BONH2 (Cc), wavelength: 1064
functional: at 1064 nm, r2SCAN carried to HSE06's gap by Miller's rule
largest phase-matched effective d at 1064 nm: 0.00 pm/V
phase-matched d²/n³ at 1064 nm: 0.00 pm²/V²
powder's d at 1064 nm: 1.16 pm/V
largest d for like polarisations at 1064 nm: 1.68 pm/V